Computed values

When Mo1 Nb1 (No. 12) is calculated with HSE, the lowest optical phonon at the zone centre (negative if imaginary) is 186.4 cm⁻¹.
We ran MACE-MPA-0 (machine-learned potential) on Ba2SrRuO6 (I4/m) and found that its lowest optical phonon at the zone centre (negative if imaginary) is -40.09 cm⁻¹.
When Fe3 Hf1 P2 Ti1 (No. 160) is calculated with MACE-MPA-0 (machine-learned potential), the lowest optical phonon at the zone centre (negative if imaginary) is 96.84 cm⁻¹.
When Pd6 Ta7 (No. 166) is calculated with GGA-PBEsol, the lowest optical phonon at the zone centre (negative if imaginary) is 64.61 cm⁻¹.
When As2 Au1 Ga3 Se2 (No. 115) is calculated with rev-vdW-DF2, the lowest optical phonon at the zone centre (negative if imaginary) is -104.8 cm⁻¹.
We ran HSE on Ga2 Mg6 Zn1 (No. 189) and found that its lowest optical phonon at the zone centre (negative if imaginary) is 61.94 cm⁻¹.
We ran SevenNet-0 (machine-learned potential) on Cu9 Mn2 Sb1 (No. 123) and found that its lowest optical phonon at the zone centre (negative if imaginary) is 55.11 cm⁻¹.
We ran HISS on Mn1 V4 (No. 87) and found that its lowest optical phonon at the zone centre (negative if imaginary) is 212.8 cm⁻¹.
When Sc2Ag2Cu2InSn (P-4m2) is calculated with HSE, the lowest optical phonon at the zone centre (negative if imaginary) is 39.39 cm⁻¹.
We ran PET-OMat-S (machine-learned potential) on Cr1 Ga2 Ir2 Ni1 Ti2 (No. 115) and found that its lowest optical phonon at the zone centre (negative if imaginary) is 82.77 cm⁻¹.
We ran GFN1-xTB (tight binding) on Al5 As4 Bi1 (No. 82) and found that its lowest optical phonon at the zone centre (negative if imaginary) is 40.69 cm⁻¹.
When Pt3 Rh1 (No. 221) (biaxially strained by +2.4% in the (001) plane, cell otherwise fixed) is calculated with r²SCAN, the lowest optical phonon at the zone centre (negative if imaginary) is 108.8 cm⁻¹.
We ran SevenNet-0 (machine-learned potential) on MgLa3N (Pmmm) and found that its lowest optical phonon at the zone centre (negative if imaginary) is -121.6 cm⁻¹.
We ran MACE-MPA-0 (machine-learned potential) on RhLi7 (Fm-3m) and found that its lowest optical phonon at the zone centre (negative if imaginary) is 75.58 cm⁻¹.
We ran MACE-MPA-0 (machine-learned potential) on Ir2 Ni1 Ru5 (No. 166) and found that its lowest optical phonon at the zone centre (negative if imaginary) is 55.11 cm⁻¹.
When Li7In (P-1) is calculated with HSE, the lowest optical phonon at the zone centre (negative if imaginary) is 85.00 cm⁻¹.